Simulation summary

r²SCAN predicts that YScCuIn (F-43m) has a mean Bader charge (Y) of 1.53 e, a mean Bader charge (Sc) of 1.45 e, a mean Bader charge (Cu) of -1.21 e and a mean Bader charge (In) of -1.77 e.
r²SCAN gives Ba1 O6 Pb1 Si2 (Cmcm, orthorhombic) a mean Bader charge (Ba) of 1.67 e, a mean Bader charge (Pb) of 1.38 e, a mean Bader charge (Si) of 3.33 e and a mean Bader charge (O) of -1.62 e.